Within PBE0-D3(BJ), the gas-phase reaction Ta(NEt)F3 → Ta(NEt)F2 + F is found to have a Ta-F distance to the leaving ligand in the reactant of 1.872 Å, a total Wiberg-Mayer bond order to the leaving ligand of 0.78, a relaxed force constant of the bond that breaks of 447 N/m, a Bader charge on the leaving ligand in the reactant of -0.69 e and an electronic dissociation energy to unrelaxed fragments of 643 kJ/mol.
Within transition-state theory on rev-vdW-DF2//r²SCAN+rVV10, tetrakis(dimethylamido)hafnium adsorbed on AlN(0001) with three NH2 and one NH3 per four surface Al atoms (in-plane cell area 1.00 nm², pressure of the gas 10 Pa) (remark: not checked against measurements; the polar slab has an unscreened field) is found to have a log10 of the equilibrium fractional coverage by the intact molecule, ignoring reactions (250 °C) of -10.7.
Within DFT (r2SCAN), an O atom (neighbours Ga at 1.82 Å (which has 4 O), In at 2.10 Å (3 O), In at 2.13 Å (5 O); 2.24 Å from the defect) at an O vacancy holding one H (charge -1; as H on metal; the missing O was bonded to 2 In and 1 Ga; nearest metals Ga at 1.7 Å, In at 2.3 Å, In at 2.4 Å, Ga at 3.1 Å and In at 3.2 Å) in a-InGaO (In:Ga = 1:1) (remark: not checked against measurements; a learned potential made the glass; metals trap two of the electrons, and in HSE06 such forms are almost never as stable as charge +1; without the cell's charged background, about 0.2 eV higher per unit of positive charge; with the core hole its sign may differ) is found to have an initial-state O 1s binding-energy shift (relative to its element's mean in the defect-free film) of -0.54 eV and an initial-state O 1s binding-energy shift (relative to the same atom without the defect) of -0.36 eV.
Within DFT (r2SCAN), an O atom (bonded to 4 In; 3.05 Å from the defect) at an O vacancy holding one H (charge -1; as H on metal; the missing O was bonded to 3 In; nearest metals In at 1.8 Å, In at 1.9 Å, In at 2.1 Å, Ga at 3.5 Å and In at 3.7 Å) in amorphous indium gallium zinc oxide with an atomic ratio of In:Ga:Zn = 3:1:1 (remark: not checked against measurements; a learned potential made the glass; it may ionize in a larger cell; metals trap two of the electrons, and in HSE06 such forms are almost never as stable as charge +1; without the cell's charged background, about 0.2 eV higher per unit of positive charge; with the core hole its sign may differ) is found to have an initial-state O 1s binding-energy shift (relative to its element's mean in the defect-free film) of 0.34 eV and an initial-state O 1s binding-energy shift (relative to the same atom without the defect) of 0.07 eV.
Within binary-encounter-Bethe (BEB) theory on Hartree-Fock orbitals with an ωB97M-V threshold, gaseous Hf(MeCp)2Me(OMe) (name: methoxo(methyl)bis(methylcyclopentadienyl)hafnium) (remark: not checked against measurements; Hartree-Fock's electronic state may differ from DFT's) is found to have an electron-impact ionization rate coefficient (Maxwellian electrons, kT = 2 eV) of 1.4e-15 m³/s, an electron-impact ionization rate coefficient (Maxwellian electrons, kT = 3 eV) of 9.3e-15 m³/s, an electron-impact ionization rate coefficient (Maxwellian electrons, kT = 5 eV) of 5.4e-14 m³/s and an electron-impact ionization rate coefficient (Maxwellian electrons, kT = 10 eV) of 2.6e-13 m³/s.
The reaction O-H* + O-SiH3* → (O)2SiH2* + H2 (later ligand exchange; following O-H* + SiH3(NiPr2) → O-SiH3* + HNiPr2; the grafted Si is bonded to one O of the surface) on a-SiO2 with 4.1 OH/nm² (surface cell area 1.45 nm²) was studied in transition-state theory on HSE06-D3(BJ)//r²SCAN+rVV10 (remark: r2SCAN+rVV10 missed its lab check on barriers; one patch of a glass that a learned potential made), where its log10 of the rate constant of crossing the barrier in s⁻¹ (100 °C) equals -4.3, its log10 of the rate constant of crossing the barrier in s⁻¹ (200 °C) equals -1.1, its log10 of the rate constant of crossing the barrier in s⁻¹ (300 °C) equals 1.0 and its log10 of the rate constant of crossing the barrier in s⁻¹ (400 °C) equals 2.4.
Within BEEF-vdW on rescaled rev-vdW-DF2 geometries, Nb in place of one W atom in the top plane of the W(110) surface (remark: the same calculation in rev-vdW-DF2 missed its lab check on pure metals) is found to have a substitution energy (Nb taken from solid Nb, W returned to solid W) of -0.69 eV and a segregation energy (from the like site 4.4 Å deep, negative if this site is favored) of -0.31 eV.
Within DFT-PBEsol, the band of the twist of CH2 bonded to C and N (the lower in wavenumber of 2 such; one mode per cell) at the reacting site after the step Hf(NEtMe)4 → Hf(NEtMe)3* + NEtMe* on bare beta-Si3N4 (0001) (1.5 nm² supercell) (remark: not checked against measurements; the product may have lower forms; rough, from few k-points) is found to have an infrared intensity (per cell, summed over both in-plane directions) of 2.6 km/mol.
Within r²SCAN ΔSCF on HSE06 geometries, a Si atom (bonded to 4 O at 1.58 to 1.66 Å; 4.4 Å from the defect's centre; 2.4 Å into the amorphous SiO2 from the interface at the N face (000-1) of GaN) at interstitial H (charge -1; 4.0 Å into the amorphous SiO2 from the interface at the N face (000-1) of GaN) in a stack of SiO2/GaN structure with polar interfaces (remark: atoms' shifts narrowly missed their lab check; one small model of the interface; atoms move off their sites; the frozen core made Si's shifts 12% too large in test molecules; not converged with the cell's size) is found to have a core-level Si 2p binding-energy shift (relative to the mean line inside the amorphous SiO2 without the defect) of -1.37 eV.
Within hybrid DFT (HSE06), vacant Mo site in free-standing monolayer 2H-MoTe2 (remark: the spin is unsure; may be a broken-symmetry spin state; such sites, shapes and spins missed their lab check) is found to have a net spin moment (charge 0) of 2 μB and a net spin moment (charge -2) of 2 μB.
the third intermediate in the aqueous cleavage of the Ge-O bond of GeCl3-OGeH3 (a cluster model of GeO2) by water (3 further explicit waters, in pure water, associative path; at this point: adduct) was studied in B3LYP-D4/C-PCM, where its Ge-O distance (bond to the leaving group) equals 1.961 Å.
the gas-phase dissociative electron attachment e⁻ + TiMeF2 → TiMeF + F⁻ was studied in PBE0-D3(BJ)//ωB97X-D3(BJ) (remark: not checked against measurements), where its thermochemical threshold energy at 0 K equals 3.09 eV.
rhombohedral B6Ni12Sr in R-3m, No. 166 (after r2SCAN structural relaxation) was studied in DFT (r2SCAN), where its ballistic conductance per area (across the (0001) plane) equals 0.531 ×10¹⁵ S/m², its ballistic conductance per area (across the (10-10) plane) equals 0.526 ×10¹⁵ S/m², its ballistic conductance per area (across the (11-20) plane) equals 0.515 ×10¹⁵ S/m² and its ballistic conductance per area (across the (10-11) plane) equals 0.522 ×10¹⁵ S/m².
The reaction Si-O + HBr → Si-Br + H-O of one molecule with one Si-O bond in Si32C16O48H32 supercell representing OSG (SiCOH) with one CH2 bridge per three oxygen bridges (for one 1.62 Å Si–O bond selected for low product energy, attacked Si coordinated by 4 O, leaving O by 2 Si, Si–O–Si angle 131°) was studied in r²SCAN+rVV10 (remark: not checked against measurements; the glass is a bond-switching model), where its energy of the molecule beside the bond before it reacts (relative to the free gas and the empty glass) equals -0.46 eV.
One H2 molecule in non-crystalline Al3O3N (energetically preferred site in one glass model, centered 2.27 Å from the nearest atom of the unperturbed network, closest approach H–O at 2.07 Å) was studied in PBE0-D3(BJ) on r²SCAN+rVV10 geometries (remark: not checked against measurements; a learned potential made the glass; for the intact gas, which may also react with the glass), where its solution energy (from the free gas, negative if bound) equals 0.33 eV.
Within hybrid DFT (HSE06), hcp Pb in P63/mmc (r2SCAN structure) is found to have a ballistic conductance per area (across the (0001) plane) of 0.899 ×10¹⁵ S/m², a ballistic conductance per area (across the (10-10) plane) of 0.835 ×10¹⁵ S/m², a ballistic conductance per area (across the (11-20) plane) of 0.808 ×10¹⁵ S/m² and a ballistic conductance per area (across the (10-11) plane) of 0.886 ×10¹⁵ S/m².
Within binary-encounter-Bethe (BEB) theory on Hartree-Fock orbitals with an ωB97M-V threshold, gaseous MoF2(NH2) (name: amidodifluoromolybdenum) (remark: not checked against measurements; Hartree-Fock's electronic state may differ from DFT's) is found to have a peak total electron-impact ionization cross section of 8.54 Å² and an electron energy at the peak of the ionization cross section of 97 eV.
Reacted BH3 (split into BH2 (on O and Ru) and H (on Ru)) on Ru(0001), with a quarter layer of O in hcp hollows (2×2) (coverage 0.99 per nm²) was studied in r²SCAN on r²SCAN+rVV10 geometries (remark: other products may be lower), where its work function with the adsorbate equals 5.40 eV.
the reactant complex of the gas-phase reaction Ru(tmm)(CO)2 + C6H5OH → RuH(OC6H5)(tmm)(CO)2 (singlet; second reactant: a molecular model of a phenolic hydroxyl; surface modeled: an oxidised carbon mask, or a resist; tmm: trimethylenemethane) was studied in PW6B95-D3(BJ)//ωB97X-D3(BJ) (remark: not checked against measurements), where its enthalpy at 298 K relative to the separated reactants equals -74.2 kJ/mol.
The N_Si defect in diamond cubic Si in Fd-3m, No. 227 (uncharged, unpaired electrons: 1, N shifted off its ideal site) was studied in hybrid DFT (HSE06) (remark: from a small supercell, whose images affect the defect strongly), where its distance from N to Si (the 3 nearest Si among the neighbors of N and of its starting site) equals 1.85 Å, its stretching force constant between N and Si (the 3 nearest Si among the neighbors of N and of its starting site) equals 8.4 eV/Å², its distance from N to Si (the 4th nearest Si among the neighbors of N and of its starting site) equals 3.12 Å and its stretching force constant between N and Si (the 4th nearest Si among the neighbors of N and of its starting site) equals 0.4 eV/Å².
Within r²SCAN-D4//ωB97X-D3(BJ), SnCl4 + SiH3N(CH3)2 → Sn(N(CH3)2)Cl3 + SiH3Cl (ligand exchange, gas phase) (remark: not checked against measurements) is found to have an activation enthalpy at 298 K (from separated reactants, singlet path) of 25.8 kJ/mol.
Within PBEsol ΔSCF on r²SCAN+rVV10 geometries, a C atom (bonded to N and 2 C; one of 2 alike) of intact adsorbed benzotriazole on a-Al2O3 (7.2 OH/nm²) (adsorbate coverage of 0.90 per nm²) (remark: not checked against measurements; one small patch, and a learned potential made the glass; the surface is metastable, as it has a lower form) is found to have a core-level C 1s binding-energy shift (relative to C bonded to N and 2 C in gaseous benzotriazole, 1.38, 1.40 and 1.41 Å from its heavy neighbours) of 0.08 eV.
Within RPBE on rescaled r²SCAN geometries, the interstitial-substitutional B-F pair (F on the Cu site) in cubic Cu in Fm-3m, No. 225 (pair at 3.49 Å in a cell of 108 lattice sites, no bridging host atoms, 6 Cu in the first shell of B) (remark: not checked against measurements; the lone B has another site of nearly the same energy; the interaction reaches far, so further shells and periodic images may matter) is found to have a binding energy (positive if they attract) of 0.134 eV.
Pd on Si's site paired with one Si vacancy in PdSi in Pnma was studied in PBEsol + transition-state theory with r²SCAN vibrations (remark: the same calculation in r2SCAN missed its lab check on diffusion in compounds; a lower path may exist), where its log10 of the defect's own diffusion coefficient in cm²/s at 300 °C (along c) equals -12.3.
the reaction Mo((CH3)3CN)2(N(CH3)2)2* → Mo(CH3C(CH2)(CH3)N)((CH3)3CN)(N(CH3)2)2* + H* on Mo(110) precovered with 9.1 O per nm² (1.75 nm² surface supercell) was studied in r²SCAN+rVV10//rev-vdW-DF2 (remark: the same calculation in rev-vdW-DF2 missed its lab check on clean surfaces' barriers), where its energy of the transition state relative to the gas-phase reactant equals -2.18 eV and its energy of the transition state less that on the clean surface, both relative to the gas equals 2.30 eV.
The O_N defect in c-BN (charge 0, spin 1/2, about Td symmetry, nucleus: B with 4 N at 1.56 to 1.57 Å, 2.56 Å from the atom with the most spin, mean of 12 alike) was studied in r²SCAN on HSE06 geometries (remark: this charge is never the stable one; may not be the lowest state of this charge; not fully relaxed; the cell is far too small for this state), where its quadrupole coupling eQVzz/h of ¹¹B equals 0.17 MHz and its net spin on the atom (in its Voronoi cell) equals 0.010 electrons.
Within ωB97M-V//ωB97X-D3(BJ), the gas-phase formation of MoHF5 and SiH3SiH2F from MoF6 and Si2H6 via ligand exchange is found to have a Eckart tunneling factor at the highest transition state (100 °C) of 1, a Eckart tunneling factor at the highest transition state (200 °C) of 1, a Eckart tunneling factor at the highest transition state (300 °C) of 1 and a Eckart tunneling factor at the highest transition state (400 °C) of 1.
Within DFT (r2SCAN), a dangling bond on a Ga atom back-bonded to two As and one O, near the interface between Al2O3 and In0.5Ga0.5As(001) terminated by cations (0.3 Å deep in In0.5Ga0.5As, measured from interface 2, its cation-terminated (001) bottom face adjoining Al2O3) (remark: one site in one model; its depth differs with its charge; the same calculation in HSE06 failed its lab check on Si and SiC) is found to have an effective correlation energy U (charge 0) of -0.18 eV.
Within hybrid DFT (HSE06), t-phase (P42/nmc) Hf0.5Zr0.5O2 with La and Si dopants on 6.25% and 3.12% of the cation sites and compensating vacancies on 1.56% of the O sublattice (no applied stress, one SQS realization with cell contents Zr15Hf14La2SiO63) (remark: not checked against measurements; the tetragonal cell is distorted, and is tetragonal only on average) is found to have a mean optical permittivity of 4.50.
Within r²SCAN+rVV10, the Cu_3 cluster on a 1T-PtSe2 monolayer (adsorbed without reacting with the surface) (remark: this method missed its lab check; rests on an intact structure that is metastable against reacting with the surface) is found to have an energy of the heaped or upright form less the flat-lying form of -0.07 eV.
the gas-phase reaction MoCl4(OiPr) → MoCl3(OiPr) + Cl was studied in a collision-limit estimate on PBE0-D3(BJ) (remark: not checked against measurements), where its log10 of an upper bound on the high-pressure rate constant in s⁻¹ (200 °C) equals -9.0, its log10 of an upper bound on the high-pressure rate constant in s⁻¹ (300 °C) equals -4.5 and its log10 of an upper bound on the high-pressure rate constant in s⁻¹ (400 °C) equals -1.3.
Within scalar-relativistic r²SCAN, a single gas-phase pair of neutral C and Ni atoms (zero of energy at infinitely separated atoms, lowest electronic state obtained) (remark: not checked against measurements) is found to have an interaction energy (0.1 Å apart) of 11827.1 eV, an interaction energy (0.125 Å apart) of 8220.8 eV, an interaction energy (0.15 Å apart) of 5964.8 eV, an interaction energy (0.2 Å apart) of 3389.6 eV, an interaction energy (0.25 Å apart) of 2081.1 eV and an interaction energy (0.3 Å apart) of 1365.3 eV.